Computed values

r2SCAN+rVV10 predicts that Tl₅KS₃ (space group Pnma) has a volume of 29.5 A^3/atom.
r2SCAN+rVV10 gives Ba3N (space group P63/mcm) a mass per unit volume of 3.96 g cm⁻³ and a cohesive energy (E_coh) of 3.35 eV atom⁻¹.